When C_O in polar orthorhombic HfO₂ (#29) (charge state +3, 4-fold coordinated O site, C1 symmetry) is calculated with r2SCAN meta-GGA, the average distance between the defect C atom and 2 neighboring O atoms is 1.400 Å and the total spin magnetic moment is 1 μ_B.